Computed values

crystal & case & functional & remark & standard deviation σ of the entire In, Ga and H hyperfine pattern in ESR [mT] & RMS field spread σ$_B$ of the whole In, Ga and H EPR hyperfine pattern about its center of gravity (largest single-nucleus contribution excluded) [mT] & spin participation ratio (as a fraction of a cell of about 170 atoms) \\
\hline
amorphous InGaZnO4 of low density (5.24 g/cm³) & O vacancy holding one H (charge 0; as H on metal; the missing O was bonded to 2 Ga and 1 Zn; nearest metals Ga at 1.7 Å, Ga at 1.8 Å, Zn at 3.1 Å, Zn at 3.4 Å and In at 3.8 Å) & DFT (r2SCAN) & not checked against measurements; a learned potential made the glass; this form is never the stable one in HSE06 & 121.8 & 76.6 & 0.038 \\